r2SCAN+rVV10 with HSE06 band edges run on Al(001) on K-ended KMgF3(001) (cubic perovskite structure) (remark: the interface didn't stay intact) finished: Schottky barrier height for electrons = 4.21 eV
r2SCAN with HSE06 band edges run on Nb3Ge/In2AsP(001) Schottky contact (remark: this method failed its lab check) finished: Schottky barrier height for electrons = 0.10 eV, Schottky barrier height for holes = 0.65 eV
r2SCAN+rVV10 with HSE06 band edges run on I4/mmm TaNi2(001) on I-42d CuPN2(101) (remark: this method failed a lab check: a barrier's change between two metals on one substrate) finished: Schottky barrier height for electrons = 1.90 eV, Schottky barrier height for holes = 1.39 eV
r2SCAN with HSE06 band edges run on YRh/GaN(10-10) Schottky contact (remark: this method failed its lab check) finished: Schottky barrier height for electrons = 0.44 eV, Schottky barrier height for holes = 2.71 eV
r2SCAN+rVV10 with HSE06 band edges run on La(111) on β-gallia-type Al2O3(100) finished: Schottky barrier height for electrons = 1.47 eV
r2SCAN with HSE06 band edges run on PdCu/4H-SiC(0001) Schottky contact (remark: this method failed its lab check) finished: Schottky barrier height for electrons = 1.60 eV, Schottky barrier height for holes = 1.53 eV
r2SCAN+rVV10 with HSE06 band edges run on Pb(001) on CaMoO4(112) finished: Schottky barrier height for electrons = 0.58 eV
r2SCAN+rVV10 with HSE06 band edges run on Ti(0001) on LaScO3(001) finished: Schottky barrier height for electrons = 1.09 eV
r2SCAN+rVV10 with HSE06 band edges run on Pm-3m TbHg(110) on Pnma SrCaSi(001) (remark: this method failed a lab check: a barrier's change between two metals on one substrate; 4f levels left out) finished: Schottky barrier height for electrons = 0.32 eV, Schottky barrier height for holes = 0.52 eV
r2SCAN+rVV10 with HSE06 band edges run on P4/mmm TaRu(111) on C2/m Sc2Si2O7(010) (remark: this method failed a lab check: a barrier's change between two metals on one substrate) finished: Schottky barrier height for electrons = 1.57 eV, Schottky barrier height for holes = 4.82 eV
r2SCAN+rVV10 with HSE06 band edges run on As(01-12)/1L PtTe2 contact (remark: this method failed a lab check: a barrier's change between two contacts, against spectra) finished: Schottky barrier height for electrons = 0.549 eV, Schottky barrier height for holes = 0.102 eV
r2SCAN with hybrid band edges run on amorphous Al0.5B0.5O1.09N0.27 on GaN (remark: a learned potential made the glass; this method failed a lab check: barrier for electrons) finished: conduction band offset (CBO, Al0.5B0.5O1.09N0.27 relative to GaN) = 3.22 eV
r2SCAN+rVV10 with HSE06 band edges run on LiCl(100) covered by Pt6Si5(001) (remark: this method failed a lab check: a barrier's change between two metals on one substrate) finished: Schottky barrier height for electrons = 3.87 eV, Schottky barrier height for holes = 4.03 eV
r2SCAN+rVV10 with HSE06 band edges run on monolayer ZrSe3 on Pt3Sn(111) (remark: the sheet didn't stay whole; this method failed a lab check: a barrier's change between two contacts, against spectra) finished: Schottky barrier height for electrons = 0.30 eV, Schottky barrier height for holes = 0.924 eV
r2SCAN+rVV10 with HSE06 band edges run on Fddd TiSi2(001) on P-4m2 Ga2AsP(001) [zincblende (100)] (remark: this method failed a lab check: a barrier's change between two metals on one substrate) finished: Schottky barrier height for electrons = 1.11 eV, Schottky barrier height for holes = 0.65 eV
r2SCAN+rVV10 with HSE06 band edges run on Ta(110) on Li2O(111) finished: Schottky barrier height for electrons = 5.08 eV
r2SCAN+rVV10 with HSE06 band edges run on MgCO3(10-14) covered by NdCd(100) (remark: this method failed a lab check: a barrier's change between two metals on one substrate; 4f levels left out) finished: Schottky barrier height for electrons = 1.26 eV, Schottky barrier height for holes = 5.89 eV
r2SCAN with HSE06 band edges run on HfNi2Si2/α-Ga2O3(0001) Schottky contact (remark: this method failed its lab check) finished: Schottky barrier height for electrons = 0.08 eV, Schottky barrier height for holes = 4.55 eV
r2SCAN+rVV10 with HSE06 band edges run on Fe(110) on α-cristobalite-type SiO2(001) finished: Schottky barrier height for electrons = 3.15 eV
r2SCAN+rVV10 with HSE06 band edges run on W(110) on MgWO4(010) finished: Schottky barrier height for electrons = 0.54 eV
r2SCAN with HSE06 band edges run on Hf5Si3 on SiGe(001) finished: Schottky barrier height for electrons = 0.59 eV, Schottky barrier height for holes = 0.45 eV
r2SCAN with HSE06 band edges run on CoGa3/β-Ga2O3(001) Schottky contact (remark: this method failed its lab check) finished: Schottky barrier height for electrons = 0.83 eV, Schottky barrier height for holes = 3.36 eV
r2SCAN+rVV10 with HSE06 band edges run on Mg2NF(001) covered by PaIr3(100) (remark: this method failed a lab check: a barrier's change between two metals on one substrate) finished: Schottky barrier height for electrons = 2.17 eV, Schottky barrier height for holes = 1.50 eV
r2SCAN with hybrid band edges run on a-Ti0.6Hf0.4O1.45N0.36/4H-SiC stack (remark: a learned potential made the glass; this method failed a lab check: barrier for electrons) finished: conduction band offset (CBO, Ti0.6Hf0.4O1.45N0.36 relative to 4H-SiC) = -0.622 eV